{"formula": "AlB2-type TiB2", "sg": "P6/mmm", "case": "neutral Ti vacancy, Ti-rich", "xc": "r²SCAN", "formation enthalpy [eV]": 5.43}
{"formula": "Zr5Ge4", "sg": "P41212", "case": "neutral Ge vacancy, site 8b at 0.14 0.8 0.92, Ge-rich", "xc": "r²SCAN", "formation enthalpy [eV]": 3.37}